{"compound": "the reaction Al(C2H5)2(acac)* → Al(C2H5)2* + acac* on Al/Co-terminated CoAl(110)", "system": "acac: acetylacetonate", "method": "rev-vdW-DF2", "remark": "the program warned about an electronic state; DFT didn't follow the whole path", "r(Al···O) of the scissile bond in the transition structure [Å]": 1.90, "modulus of the imaginary harmonic frequency of the transition structure on a rigid slab [1/cm]": 70, "transition-state net Bader charge of the adsorbate [e]": -1.09, "zero-point vibrational energy correction to the forward reaction barrier [eV]": 0.00}
{"compound": "amorphous In-Ga-Zn oxide (In:Ga:Zn = 5:1:3)", "system": "12 O atoms (those within 4 Å of the defect) at an O vacancy holding one H (charge -1; as H on metal; the missing O was bonded to 2 In, 1 Ga and 1 Zn; nearest metals Ga at 2.0 Å, In at 2.2 Å, In at 2.2 Å, Zn at 2.3 Å and In at 3.4 Å)", "method": "r2SCAN", "remark": "not checked against measurements; a learned potential made the glass; it may ionize in a larger cell; metals trap two of the electrons, and in HSE06 such forms are almost never as stable as charge +1; without the cell's charged background, about 0.2 eV higher per unit of positive charge", "mean O 1s binding energy shift in the initial-state approximation, relative to the same atoms without the defect [eV]": -0.17}
{"compound": "atomic O coadsorbed with 1.1 preadsorbed C6H6 per nm² on Mo(110)", "system": "slab area 1.75 × 10⁻¹⁴ cm² per cell", "method": "rev-vdW-DF2", "remark": "this method missed its lab check on clean surfaces; the clean surface's cell may differ in width", "coverage-induced change in adsorption energy from the clean surface (positive if weaker) [eV]": -0.04}
{"compound": "gaseous W(CF3)Cl5", "system": "name: pentachloro(trifluoromethyl)tungsten", "method": "binary-encounter-Bethe (BEB) theory on Hartree-Fock orbitals with an ωB97M-V threshold", "remark": "not checked against measurements; Hartree-Fock's electronic state may differ from DFT's", "⟨σ_ion v⟩ for Maxwellian electrons at kT_e = 2 eV [m³/s]": 2.2e-16, "⟨σ_ion v⟩ for Maxwellian electrons at kT_e = 3 eV [m³/s]": 2.4e-15, "⟨σ_ion v⟩ for Maxwellian electrons at kT_e = 5 eV [m³/s]": 2e-14, "⟨σ_ion v⟩ for Maxwellian electrons at kT_e = 10 eV [m³/s]": 1.2e-13}
{"compound": "molybdenite (MoS2)", "space_group": "#194", "system": "C_i", "method": "DD-RSH-CAM", "nearest-neighbor C-S distance (charge state -1) [Å]": 1.64, "nearest-neighbor C-S distance (charge state -2) [Å]": 1.66}
{"compound": "gas-phase dissociative electron attachment e⁻ + AlH2(tBu) → AlH2⁻ + tBu", "method": "CCSD(T)//ωB97X-D3(BJ)", "remark": "not checked against measurements", "thermochemical threshold at 0 K [eV]": 1.83}
{"compound": "gaseous dmp⁻", "system": "anion of: 3-dimethylaminopropyl radical", "method": "ωB97M-V//ωB97X-D3(BJ)", "ground-state multiplicity": 1}
{"compound": "an O vacancy near the interface of HfO2/SiO2 on Si0.75Ge0.25(001) strained to Si", "system": "2.6 Å into the amorphous SiO2 from interface 1, the upper (001) face of Si0.75Ge0.25 against SiO2, total charge 0, reaction: among the atoms of Si-Si + H2, a step that breaks H-H and forms Hf-O, Si-H and Si-H", "method": "r2SCAN", "remark": "one path at one site in one model; a more direct path may be much lower; the reactants have a lower arrangement; not checked against measurements", "forward barrier height [eV]": 1.48}
{"compound": "Ge(110):H", "system": "reaction SiH4(g) + H* → SiH3* + H2(g) (exchange with a surface group; the molecule's Si atom gives one of its own H atoms to the leaving group, and takes the surface's) at a surface Ge atom, slab model with a 1.36 nm² lateral cell", "method": "r2SCAN+rVV10", "formed Si-Ge bond length in the final state (FS) [Å]": 2.39, "formed Si-H bond length in the final state (FS) [Å]": 1.48}
{"compound": "nitrided SiO2 layer on (001)-oriented Si", "system": "O atom (bonded to 2 Si at 1.61 to 1.62 Å with an angle of 158°; 3.3 Å from the defect's centre; 0.7 Å into the amorphous SiO2 from the interface) at an N dangling bond (backed by two Si) with O in place of the N (charge 0; 1.9 Å into the amorphous SiO2 from the interface) in a stack", "method": "PBEsol ΔSCF on HSE06 geometries", "remark": "atoms' shifts narrowly missed their lab check; one small model of the interface", "O 1s core-electron binding energy shift (ΔCEBE), zeroed at the interior average of the amorphous SiO2 film without the defect [eV]": -0.80, "initial-state (IS) core-level shift ΔEIS of O 1s, with the mean binding energy inside the defect-free amorphous SiO2 taken as zero [eV]": -0.04, "final-state contribution to the O 1s core-level shift relative to the mean line inside defect-free amorphous SiO2 [eV]": -0.76}
{"compound": "bare anatase TiO2(101) slab", "system": "ordered monolayer of the phosphonic acid C12H27O3P (R-PO(OH)2 → RPO3H* + H*, R = dodecyl, H* on a surface anion), molecules packed at 5.17 per nm², 2 to a cell", "method": "rev-vdW-DF2", "remark": "this kind of calculation missed its lab check; such tilts were far too large; protons moved, so the layer isn't quite the equation's product", "avg. tail tilt vs. surface normal [degrees]": 24.5}
{"compound": "SiO2 on Si0.75Ge0.25(001) biaxially strained to the Si lattice constant", "system": "mean line of the regular Si atoms inside the amorphous SiO2 in a stack", "method": "PBEsol ΔSCF on HSE06 geometries", "remark": "one small model of the interface; the alloy is an ordered stand-in; includes this model's interface dipole", "Si 2p binding energy relative to the Si0.75Ge0.25 VBM, calibrated to one measured peak [eV]": 103.75}